First-principles data

Calculations on the ligand transfer F* + Si(CH3)4 → CH3* + SiF(CH3)3, which hands CH3 to a top Hf atom (originally bonded to 5 F and 3 O) on surface-fluorinated monoclinic HfO2(-111) (F coverage: 18.3 atoms/nm²) (1.31 nm² cell) with r²SCAN+rVV10 (remark: other bonds change too; the starting site has a lower form; the surface is metastable, as it has a lower form) yield a QTAIM charge of the reacting Hf atom in the transition state of 2.71 e, a QTAIM charge of the reacting F atom in the transition state of -0.76 e, a QTAIM charge of the reacting Si atom in the transition state of 2.84 e and a QTAIM charge of the reacting C atom in the transition state of -0.38 e.